{"compound": "reaction Ru(C6H6)(chd)* → Ru(cyclo[CCHCHCHCHCH])(chd)* + H* on Al-terminated RuAl(100) precovered with 1.2 chd per nm²", "system": "1.61 nm² cell, chd: 1,3-cyclohexadiene", "method": "optB88-vdW//rev-vdW-DF2", "remark": "the same calculation in rev-vdW-DF2 missed its lab check on clean surfaces' barriers; the barrier may be too low, as DFT didn't follow the whole path", "activation barrier from the adsorbed reactant [eV]": 0.69, "energy of the transition state less that on the clean surface, both relative to the gas [eV]": -0.18}
{"compound": "F transfer to the surface (TiF2* → TiF* + F*) on the Al-terminated Al3Ti(110) slab with a preadsorbed C layer of 10.7 atoms nm⁻²", "system": "slab area 1.4 × 10⁻¹⁴ cm² per cell", "method": "rev-vdW-DF2", "remark": "this method missed its lab check on clean surfaces' barriers; the surface itself rearranges; the layer rearranges into a lower form than its reference; an adsorbed state may be short-lived; the layer has a lower arrangement that the search missed; the saddle has no imaginary mode on a rigid slab; counts from the reactant's rearranged layer; the top may be too high, as its layer is in a higher form than the reactant's; may include a further rebuilding of the surface; the saddle is mainly another motion than the bond's breaking", "activation barrier from the adsorbed reactant [eV]": 0.68}
{"compound": "the reaction Hf(N(CH3)2)2(NH3)(Cp)* → Hf(N(CH3)2)(NH3)(Cp)* + N(CH3)2* on Hf/N-terminated HfN(100)", "method": "r2SCAN+rVV10//rev-vdW-DF2", "remark": "the same calculation in rev-vdW-DF2 missed its lab check; the barrier may be too low, as DFT didn't follow the whole path", "activation barrier from the adsorbed reactant [eV]": 0.89}
{"compound": "reaction Al(C2H5)3* → Al(C2H5)2* + C2H5* on Al-terminated γ-TiAl(110) precovered with 17.5 F per nm²", "system": "slab area 1.37 × 10⁻¹⁴ cm² per cell", "method": "rev-vdW-DF2", "remark": "this method missed its lab check on clean surfaces' barriers; the surface itself rearranges; the layer has a lower arrangement that the search missed; the barrier may be too high, as the path starts above the reactants' lowest state; the search may have missed a lower arrangement of the layer; may include a further rebuilding of the surface", "activation barrier from the adsorbed reactant [eV]": 0.70}
{"compound": "reaction AlH3(N(CH3)3)* → AlH3* + N(CH3)3* on Al-terminated θ-CuAl2(001) precovered with 3.3 (Cp) per nm²", "system": "slab area 1.83 × 10⁻¹⁴ cm² per cell", "method": "optB88-vdW//rev-vdW-DF2", "remark": "the same calculation in rev-vdW-DF2 missed its lab check on clean surfaces' barriers; the surface itself rearranges; an adsorbed state may be short-lived; the barrier may be far too high, as the path may not begin at the reactant's lowest pose; the saddle has no imaginary mode on a rigid slab; the layer rearranges into a higher form than its reference, and a lower one may exist; the search may have missed a lower arrangement of the layer", "activation barrier from the adsorbed reactant [eV]": 0.93}
{"compound": "CH3CH2I* dissociation to C2H5* and I* on the PhEt-covered Mo(110) surface (1.7 PhEt/nm²)", "system": "1.75 nm² cell, PhEt: ethylbenzene", "method": "RPBE//rev-vdW-DF2", "remark": "a structure isn't fully relaxed; the search may have missed a lower arrangement of the layer", "activation barrier from the adsorbed reactant [eV]": 0.49, "reverse activation barrier from the separately adsorbed products [eV]": 2.14}
{"compound": "the reaction Ir(CH2CHCH2)(CO)3* → Ir(CH2CHCH)(CO)3* + H* on Ir(111) precovered with 5.6 CO per nm²", "system": "1.61 nm² cell", "method": "optB88-vdW//rev-vdW-DF2", "remark": "the same calculation in rev-vdW-DF2 missed its lab check on clean surfaces' barriers; a bond is so stretched that an adsorbate may be little more than its pieces; a ligand is bound by another atom than usual; an adsorbed state may be short-lived; the barrier may be far too high, as the path may not begin at the reactant's lowest pose", "activation barrier from the adsorbed reactant [eV]": 0.98}
{"compound": "surface-bound Si(CH3)3(N(C(CH3)(NCH3))(CH3)) splitting into surface-bound Me-amd and Si(CH3)3 on Ni(111)", "system": "Me-amd: N,N'-dimethylacetamidinate", "method": "rev-vdW-DF2", "remark": "this method missed its lab check", "activation barrier from the adsorbed reactant [eV]": 0.91, "energy of the transition state relative to the gas-phase reactant [eV]": -0.57}
{"compound": "reaction Ni(iPr-dad)2* → Ni(iPr-dad)* + iPr-dad* on Al/Ni-terminated NiAl(110) precovered with 1.8 CH3CH(CH2)CH3 per nm²", "system": "1.64 nm² cell, iPr-dad: 1,4-diisopropyl-1,4-diazabutadiene", "method": "optB88-vdW//rev-vdW-DF2", "remark": "the same calculation in rev-vdW-DF2 missed its lab check on clean surfaces' barriers; DFT didn't follow the whole path", "activation barrier from the adsorbed reactant [eV]": 0.86}
{"compound": "decomposition of Ni(CH2CHCH2)2* to Ni(CH2CHCH2)(CH2CHCH)* + H* over Ni/Si-terminated NiSi(111) in the presence of coadsorbed CH2CHCH2 (1.7 nm⁻²)", "system": "slab area 1.16 × 10⁻¹⁴ cm² per cell", "method": "RPBE//rev-vdW-DF2", "remark": "the layer rearranges into a higher form than its reference, and a lower one may exist", "activation barrier from the adsorbed reactant [eV]": 0.77, "energy of the transition state relative to the gas-phase reactant [eV]": 0.38}
{"compound": "elementary step Si3H8* → SiH3SiH2* + SiH3* on CoSi(100) (Co/Si termination) precovered with 3.4 CH2CHCH2 per nm²", "system": "slab area 1.17 × 10⁻¹⁴ cm² per cell", "method": "RPBE//rev-vdW-DF2", "remark": "the layer rearranges into a higher form than its reference, and a lower one may exist; it may split as it lands; the barrier may be far too high, as the path may not begin at the reactant's lowest pose; a lower path, on which other bonds change too, may exist; the reactant is unbound in this method, so this means little", "activation barrier from the adsorbed reactant [eV]": 2.37}
{"compound": "the reaction MoCl2* → MoCl* + Cl* on Si-terminated Mo5Si3(110)", "method": "rev-vdW-DF2", "remark": "this method missed its lab check; the barrier may be too low, as DFT didn't follow the whole path", "activation barrier from the adsorbed reactant [eV]": 1.24}
{"compound": "reaction Si2Cl6* → SiCl2SiCl3* + Cl* on Si-terminated IrSi(011) (axes b < a < c) precovered with 3.8 PF3 per nm²", "system": "slab area 1.57 × 10⁻¹⁴ cm² per cell", "method": "r2SCAN+rVV10//rev-vdW-DF2", "remark": "the same calculation in rev-vdW-DF2 missed its lab check on clean surfaces' barriers; the saddle has no imaginary mode on a rigid slab; the saddle is mainly another motion than the bond's breaking", "activation barrier from the adsorbed reactant [eV]": 1.30, "energy of the transition state relative to the gas-phase reactant [eV]": 0.68, "energy of the transition state less that on the clean surface, both relative to the gas [eV]": 0.60}
{"compound": "Al(CH3)3* → Al(CH3)2* + CH3* on the Al/Rh-terminated RhAl(110) surface with 15.8 preadsorbed Al atoms/nm²", "system": "slab area 1.01 × 10⁻¹⁴ cm² per cell", "method": "optB88-vdW//rev-vdW-DF2", "remark": "the same calculation in rev-vdW-DF2 missed its lab check on clean surfaces' barriers; the surface itself rearranges", "activation barrier from the adsorbed reactant [eV]": 0.08, "reverse activation barrier from the separately adsorbed products [eV]": 0.25, "energy of the transition state relative to the gas-phase reactant [eV]": -1.10}
{"compound": "W(CH3)6* → W(CH2)(CH3)5* + H* step on Si-terminated t-WSi2(112) at a CH3 precoverage of 4.8 nm⁻²", "system": "slab area 1.24 × 10⁻¹⁴ cm² per cell", "method": "RPBE//rev-vdW-DF2", "remark": "a lower path, on which other bonds change too, may exist; the reactant is unbound in this method, so this means little", "activation barrier from the adsorbed reactant [eV]": 2.95}
{"compound": "reaction SiHCl3* → SiHCl2* + Cl* on Si-terminated CoSi2(111) precovered with 1.3 iPr-amd per nm²", "system": "1.49 nm² cell, iPr-amd: N,N'-diisopropylacetamidinate", "method": "rev-vdW-DF2", "remark": "this method missed its lab check on clean surfaces' barriers", "activation barrier from the adsorbed reactant [eV]": 0.96, "reverse activation barrier from the separately adsorbed products [eV]": 1.97, "energy of the transition state relative to the gas-phase reactant [eV]": 0.54}
{"compound": "the reaction C2H5* → C2H4* + H* on Rh(100)", "method": "r2SCAN+rVV10//rev-vdW-DF2", "remark": "the same calculation in rev-vdW-DF2 missed its lab check", "activation barrier from the adsorbed reactant [eV]": 0.21}
{"compound": "decomposition of adsorbed Ti(CH3)Cl2 to adsorbed TiCl2 and adsorbed CH3 on Si/Ti-terminated Ti5Si3(0001)", "method": "rev-vdW-DF2", "remark": "this method missed its lab check; the program warned about an electronic state", "activation barrier from the adsorbed reactant [eV]": 0.58}
{"compound": "reaction Co(tmeda)(C2H5)Cl* → Co(tmeda)Cl* + C2H5* on Co(0001)", "system": "tmeda: tetramethylethylenediamine", "method": "RPBE//rev-vdW-DF2", "remark": "the path may rise further; the barrier may be far too high, as the path may not begin at the reactant's lowest pose; only an estimate, as no saddle converged", "activation barrier from the adsorbed reactant [eV]": 1.53}
{"compound": "the reaction Ta(N(CH3)2)4(NH2)* → Ta(N(CH3)2)3(NH2)* + N(CH3)2* on N-terminated ε-TaN(10-11)", "method": "rev-vdW-DF2", "remark": "this method missed its lab check", "activation barrier from the adsorbed reactant [eV]": 0.52}
{"compound": "reaction Al(CH3CH(CH2)CH3)2(MeCp)* → Al(CH3CH(CH2)CH3)(MeCp)* + CH3CH(CH2)CH3* on Al-terminated D023-ZrAl3(110)", "method": "optB88-vdW//rev-vdW-DF2", "remark": "the same calculation in rev-vdW-DF2 missed its lab check", "activation barrier from the adsorbed reactant [eV]": 0.08, "energy of the transition state relative to the gas-phase reactant [eV]": -1.34}
{"compound": "reaction Si2Cl6* → 2 SiCl3* on Ni-terminated δ-Ni2Si(100) (axes b < a < c) precovered with 22.9 Ni per nm²", "system": "slab area 1.05 × 10⁻¹⁴ cm² per cell", "method": "RPBE//rev-vdW-DF2", "remark": "the path may rise further; only an estimate, as no saddle converged; further bonds break past the saddle; the reactant is unbound in this method, so this means little", "activation barrier from the adsorbed reactant [eV]": 0.14}
{"compound": "the reaction RuCl2(CO)3* → RuCl(CO)3* + Cl* on Ru(0001) precovered with 11.8 Si per nm²", "system": "1.02 nm² cell", "method": "rev-vdW-DF2", "remark": "this method missed its lab check on clean surfaces' barriers; the surface itself rearranges; an adsorbed state may be short-lived; it may split as it lands; the layer has a lower arrangement that the search missed; an earlier saddle may be higher", "activation barrier from the adsorbed reactant [eV]": 0.16}
{"compound": "the reaction SiH3CH3* → CH3* + SiH3* on Si-terminated tetragonal MoSi2(112) precovered with 16.9 F per nm²", "system": "1.24 nm² cell", "method": "rev-vdW-DF2", "remark": "this method missed its lab check on clean surfaces' barriers; the surface itself rearranges; the layer has a lower arrangement that the search missed; the layer rearranges into a higher form than its reference, and a lower one may exist; may include a further rebuilding of the surface", "activation barrier from the adsorbed reactant [eV]": 3.51}
{"compound": "the reaction CHCCHCHCHC* → CCHCHCHC* + CH* on Pt(111)", "method": "rev-vdW-DF2", "remark": "this method missed its lab check", "activation barrier from the adsorbed reactant [eV]": 1.11}
{"compound": "reaction AlH3(N(CH3)3)* → AlH3* + N(CH3)3* on Al/Sc-terminated Al3Sc(111) precovered with 3.4 N(CH3)2 per nm²", "system": "slab area 1.16 × 10⁻¹⁴ cm² per cell", "method": "r2SCAN+rVV10//rev-vdW-DF2", "remark": "the same calculation in rev-vdW-DF2 missed its lab check on clean surfaces' barriers; the layer rearranges into a higher form than its reference, and a lower one may exist; an adsorbed state may be short-lived; only an estimate, as no saddle converged", "activation barrier from the adsorbed reactant [eV]": 0.57}
{"compound": "the reaction Hacac* → acac* + H* on Al/Cu-terminated η2-CuAl(001) (axes b < c < a)", "system": "Hacac: acetylacetone (enol), acac: acetylacetonate", "method": "r2SCAN+rVV10//rev-vdW-DF2", "remark": "the same calculation in rev-vdW-DF2 missed its lab check; the surface itself rearranges", "activation barrier from the adsorbed reactant [eV]": 0.90, "energy of the transition state relative to the gas-phase reactant [eV]": -1.66}